First-principles data

- Ga vacancy near the interface of a HfO₂ layer on a GaN(0001) substrate, 3.5 Å into GaN from interface 1, Ga-face (0001) GaN against HfO₂, site bonded to 4 N, E_F at the GaN VBM, μ_Ga from α-Ga: r²SCAN (remark: one site in one model; not checked against measurements) formation energy, charge state -1 7.61 eV, formation energy, charge state -2 8.66 eV, formation energy, charge state -3 10.18 eV
- zero-bias MIM junction of FE Hf₀.₅Zr₀.₅O₂(001) (Pca2_1) with W(110) on both sides, 8 cation layers thick, ordered cation sublattice, bcc W matched to the film's in-plane cell, single-domain model with abrupt interfaces, polarization taken relative to cubic fluorite, Ta-substituted first electrode plane at the top interface, polarization pointing away from that interface: HSE06 band edges on the r2SCAN+rVV10 line-up (remark: this method missed its lab check) Φ_n (P pointing away from the interface) 1.79 eV, electron barrier Φ_e at the interface with positive bound polarization charge 2.46 eV, φ_Bp at the interface where P points from the electrode into the film 3.99 eV, Φ_p (P pointing toward the interface) 3.33 eV
- a 5-atom W cluster on hydroxylated monoclinic HfO2(-111), with 2.3 terminal OH and 2.3 bridging OH per nm²: r2SCAN+rVV10 (remark: this method missed its lab check; reactions weren't searched for, so a lower one may exist) ΔE (surface-bond-breaking vs lowest-energy intact configuration) -1.61 eV
- the aqueous cleavage of the Ti-N bond of Ti(OH)3-NHTi(OH)3 (a cluster model of the oxidised surface of a nitride of Ti) by H2O2 (keeping its O-O bond), 3 further explicit waters, etchant at 1 mol/L, a path on which the metal first binds the new group: ωB97M-V/C-PCM//B3LYP-D4 (remark: this method missed its lab check; includes the metal's uptake of water; the metal may hold too few waters; forms with a further bridge, which can be much lower, were left out) ΔG(TS4) vs. separated reactants (Ti-N breaks, H transfer, 25 °C) -50.1 kJ/mol, ΔG_PC relative to isolated reactants (T = 25 °C) -133.6 kJ/mol
- alpha-Al2O3 (R-3c), Pt on Al's site, charge -3, Pt relaxed off the site, no free-carrier scattering, 1e20 defects/cm³, averaged over directions: PBEsol (partly with r2SCAN force constants) + T-matrix and Boltzmann transport (remark: the same calculation in r2SCAN missed its lab check on dopants that give free carriers; the defect's scattering is probably a little low; may not be converged in the phonon mesh) loss of lattice thermal conductivity (LTC) at 300 K 49 %, defect contribution to the thermal resistivity at 300 K 26 m K/kW
- non-crystalline ZnSnO₃, reaction Zn-O + NH3 → Zn-NH2 + H-O of one molecule with one Zn-O bond, at one 1.96 Å bond picked for a low product, with the attacked Zn bonded to 4 O, and the leaving O to 3 Zn and 1 Sn at angles of 98°, 109° and 148° to the bond: PBE0-D3(BJ) on r2SCAN+rVV10 geometries (remark: not checked against measurements; a learned potential made the glass; other bonds change too; the search is unsure in glasses with a metal; includes a lasting rearrangement of the glass) energy of the pre-reaction complex relative to the gas-phase molecule and the bare glass 0.47 eV
- the reaction CH3C* → CH2C* + H* on Co/Si-terminated CoSi2(110): rev-vdW-DF2 (remark: not checked against measurements) reaction energy for separately adsorbed reactants and products 0.58 eV
- reaction SiH4* + Cl* → SiH3* + HCl* on Si-terminated MnP-type RhSi(011) (axes b < a < c) precovered with 8.8 Cl per nm², supercell area of 1.58 nm²: r2SCAN+rVV10//rev-vdW-DF2 (remark: not checked against measurements) reaction energy for separately adsorbed reactants and products -0.60 eV